Simulation summary

Q: What does r2SCAN+rVV10 give for the etch step (*O)SiF3 + H(g) → *O• + SiHF3(g) (H• breaking the last Si-O back bond, from the Si side; once the site has reacted with 1 HF) on low-quartz SiO$_2$ (0001) surface capped with F at 9.7 atoms per nm² (1.44 nm² cell) (remark: one edge is a state of the slab's back)?
A: The slab valence band maximum (VBM) including surface states, relative to vacuum, before reaction is -9.24 eV, the vacuum-aligned LUMO level of the starting slab is -2.67 eV and the slab HOMO energy vs. vacuum after reaction, with any gas-phase product removed is -8.94 eV.